bare tetragonal SrTiO3(001), TiO2-ended, ordered monolayer of the carboxylic acid C9H18O2 (R-COOH → RCOO* + H*, R = octyl, H* on a surface anion), 4.95 molecules per nm², 3 per cell / r2SCAN+rVV10 on rev-vdW-DF2 geometries (remark: not checked against measurements) / energy of reaction per attached molecule starting from the unfunctionalised substrate and the gas (negative if downhill) -2.57 eV
clean (10-10) facet of AlN, ordered monolayer of the amine C8H19N (R-NH2 → RNH2*, R = octyl), 3.24 × 10¹⁴ molecules/cm², 1 per cell / rev-vdW-DF2 (remark: not checked against measurements; protons moved, so the layer isn't quite the equation's product) / energy of reaction per attached molecule starting from the unfunctionalised substrate and the gas (negative if downhill) -3.09 eV / reaction energy per unit area relative to the uncoated surface and gas-phase molecules (negative = favorable) -10.0 eV/nm²
clean Rh(111), ordered monolayer of the phosphonic acid C11H25O3P (R-PO(OH)2 → RPO3H* + ½ H2, R = undecyl), 4.02 × 10¹⁴ molecules/cm², 1 per cell / rev-vdW-DF2 (remark: not checked against measurements) / energy of reaction per attached molecule starting from the unfunctionalised substrate and the gas (negative if downhill) -2.33 eV / reaction energy per unit area relative to the uncoated surface and gas-phase molecules (negative = favorable) -9.4 eV/nm² / bare-surface work function Φ0 5.46 eV
pristine (0001) surface of hexagonal La2O3, ordered monolayer of the sulfonic acid C10H5F17O3S (R-SO3H → RSO3* + H*, R = 1H,1H,2H,2H-perfluorodecyl, H* on a surface anion), 2.99 × 10¹⁴ molecules/cm², 2 per cell / rev-vdW-DF2 (remark: not checked against measurements; includes a rearrangement of the surface) / energy of reaction per attached molecule starting from the unfunctionalised substrate and the gas (negative if downhill) -3.21 eV / reaction energy per unit area relative to the uncoated surface and gas-phase molecules (negative = favorable) -9.6 eV/nm²